Simulation summary

| crystal | system | functional | r_min(Co–O), charge state q = -3 [Å] | off-center distance of the Co dopant, charge state -3 [Å] |
|---|---|---|---|---|
| rutile TiO2 | Co_{Ti} center | DD-RSH-CAM | 2.08 | 0.00 |